| Compound | Space group | Case | Functional | Remark | Result |
|---|---|---|---|---|---|
| Mg3Pt3CuZn2 | P-62m | - | r²SCAN | - | bulk modulus 136 GPa |
| LaAgGa2 | Pnma | - | r²SCAN | - | field gradient Vzz (La) -4.54 ×10²¹ V/m²; field gradient's asymmetry (La) 0.91; quadrupole coupling size (La) 22.6 MHz; highest NQR line (La) 4.41 MHz; field gradient Vzz (Ag) 3.59 ×10²¹ V/m²; field gradient's asymmetry (Ag) 0.69 |
| tetragonal SrIr$_2$GaSn | P4/nmm | 119Sn Mössbauer effect | r²SCAN | - | isomer shift against CaSnO3 or SnO2 (Sn) 1.52 mm/s; quadrupole splitting (Sn) 0.41 mm/s; field gradient Vzz (Sn) -4.94 ×10²¹ V/m²; field gradient's asymmetry (Sn) 0.00 |
| tetragonal MnPd$_9$Zn$_2$ | P4/mmm | - | r²SCAN | - | states at the Fermi level 0.95 per eV per atom |
| TiNbB4 | P6/mmm | - | r²SCAN | metallic, and in good metals electrons carry most of the heat | electronic thermal conductivity by Wiedemann Franz at 300 K 120 W/(m K); bulk over shear modulus 1.12; longitudinal sound speed 10.3 km/s; transverse sound speed 6.58 km/s; mean sound speed 7.23 km/s; Debye temperature 1040 K; minimum lattice thermal conductivity 3.0 W/(m K) |
| Li3Sr2HgSb4 | P-4m2 | - | r2SCAN+rVV10 | - | unscreened plasma energy of free electrons 4.50 eV; least unscreened plasma energy over polarisations 0.23 eV; lowest plasmon 12.28 eV; sunlight absorbed by an opaque piece 53 %; daylight through a 10 nm film 43 %; width of hyperbolic range 1.01 eV |
| trigonal Mg$_4$NiO$_4$(OH)$_2$ | P$\bar{3}$m1 | - | r2SCAN+U+rVV10 | - | nearest neighbours (O–H) 0.96 Å; nearest neighbours (Mg–O) 2.03 Å; nearest neighbours (Ni–O) 2.11 Å |
| monoclinic SbH$_2$Cl$_6$ | C2/c | - | HSE06 | - | calculated band gap 0.90 eV |
| orthorhombic Hf$_6$CoZn$_5$ | Immm | - | r²SCAN | - | volume 17.4 Å³ per atom |
| orthorhombic Ag$_3$In$_3$Ga$_8$ | Immm | - | r²SCAN | - | absorption of a small sphere in water (400 to 700 nm) 6.2 μm²/μm³; absorption of a small sphere in water (700 to 1350 nm) 1.7 μm²/μm³ |
| monoclinic TlCaGeCl$_5$ | C2/c | - | r2SCAN+rVV10 | - | nearest neighbours (Ge–Cl) 2.39 Å; nearest neighbours (Ca–Cl) 2.71 Å; nearest neighbours (Tl–Cl) 3.09 Å |
| tetragonal Fe$_2$NbIn | P4/mmm | - | r²SCAN | - | states at the Fermi level 0.55 per eV per atom |
| TlAg(SO4)2 | C2/m | - | r²SCAN | - | r2SCAN gap without the coupling 1.23 eV |
| rhombohedral Y$_8$Ge$_3$BiTe$_4$ | R$\bar{3}$m | - | r2SCAN+rVV10 | - | interband ε2 (0.5 eV) 0.56; interband ε2 (0.75 eV) 0.19; interband ε2 (1 eV) 1.7; interband ε2 (1.25 eV) 8.1; interband ε2 (1.5 eV) 12; interband ε2 (2 eV) 12 |
| Sr6RhAg2 | P21/c | - | r²SCAN | - | shear modulus 8.3 GPa; Young's modulus 21.8 GPa; Poisson ratio 0.31; density 4.05 g/cm³; hydrostatic bulk modulus 19.1 GPa; universal anisotropy index 0.36 |
| C30H26N4S4 | P-1 | - | r2SCAN+rVV10 | - | energy of formation 0.02 eV per atom |
| triclinic Pd(AsF$_6$)$_2$ | P$\bar{1}$ | - | r2SCAN+rVV10 | - | electron mass within layers 18 m_e; electron density of states mass 15 m_e; effective density of conduction states at 300 K 1.5e+21 per cm³; distance to the next conduction band of its spin 0.00 eV; hole mass 16 m_e; hole mass within layers 11 m_e |
| orthorhombic ordered CrSI$_{0.5}$Br$_{0.5}$ | Pmm2 | - | HSE06 | - | calculated band gap 1.48 eV |
| Ce2Cu2Cd | C2/m | - | r²SCAN | - | electrons per atom (filled shells, Ce 5d) 2.5; band centre from the Fermi level (filled shells, Ce 5d) -1.92 eV; electrons per atom (filled shells, Ce 4f) 1.2; band centre from the Fermi level (filled shells, Ce 4f) -0.34 eV; electrons per atom (filled shells, Cu 3d) 9.7; band centre from the Fermi level (filled shells, Cu 3d) -3.35 eV |
| triclinic Pb$_2$RhF$_8$ | P$\bar{1}$ | - | r²SCAN | - | calculated least direct gap 0.39 eV; calculated band gap with spin-orbit coupling 0.36 eV |
| cubic ordered W$_{0.5}$Mo$_{0.5}$ | Fd$\bar{3}$m | - | r²SCAN | - | electrons per atom (filled shells, W 5d) 4.9; band centre from the Fermi level (filled shells, W 5d) -3.11 eV; electrons per atom (filled shells, Mo 4d) 5.2; band centre from the Fermi level (filled shells, Mo 4d) -3.11 eV |
| monoclinic ZrMoSb$_4$ | Cm | 121Sb Mössbauer effect | r²SCAN | - | mean isomer shift against InSb -0.08 mm/s |
| full-Heusler Ba$_2$AuSb | - | - | HSE06 | - | calculated least direct gap 1.34 eV; calculated band gap with spin-orbit coupling 0.90 eV; calculated least direct gap with spin-orbit coupling 1.10 eV |
| tetragonal MnCoAl$_2$ | P4/mmm | - | r²SCAN | - | resistivity times mean free path along worst axis 16.8 ×10⁻¹⁶ Ω m²; spin polarisation of current -13 % |
| Ag5Zn7 | C2/m | - | r²SCAN | - | elastic constant (C44) 37.2 GPa; elastic constant (C55) 17.6 GPa; elastic constant (C66) 31.8 GPa; elastic constant (C15) -1.0 GPa; elastic constant (C25) -1.5 GPa; elastic constant (C35) 2.6 GPa |
| La3BiS2 | P-3m1 | - | r2SCAN+rVV10 | - | colour CIELAB (L*) 58; colour CIELAB (a*) -2; colour CIELAB (b*) -7; colour CIELAB (C*) 8 |
| tetragonal ordered SrPt$_2$Ge$_{0.5}$Si$_{1.5}$ | P$\bar{4}$m2 | - | r²SCAN | - | electrons per atom (filled shells, Si 3p) 3.0; band centre from the Fermi level (filled shells, Si 3p) -3.83 eV |
| Ti4NbAu3 | P4/mmm | - | r²SCAN | - | resistivity times mean free path along worst axis 23.2 ×10⁻¹⁶ Ω m² |
| Ba4Mg3In2 | C2/m | - | r²SCAN | - | elastic constant (C11) 19.2 GPa; elastic constant (C12) 13.2 GPa; elastic constant (C13) 11.6 GPa; elastic constant (C22) 39.0 GPa; elastic constant (C23) 15.5 GPa; elastic constant (C33) 27.0 GPa |
| Hf2Zr3TiN6 | C2/m | - | r²SCAN | - | calculated band gap with spin-orbit coupling 0.00 eV |
| K2RbGeSe3 | C2/m | - | r2SCAN+rVV10 | - | electron mass (at 14° from c) 0.52 m_e; electron mass (along b) 0.84 m_e; electron mass (at 14° from the normal to the bc plane) 0.90 m_e |
| CrMn2Ni9 | P4/mmm | - | r²SCAN | - | volume 11.1 Å³ per atom |